compound & symmetry & method & largest atomic magnetic moment [Bohr magnetons] & μ_0M [T] & modulus of the electron spin polarization P(E_F) [%] & energy gain of the FM state over the most stable alternative spin configuration [meV per magnetic atom] \\
\hline
YZrIn & P63/mmc & r2SCAN & 0.70 & 0.28 & 8 & 29 \\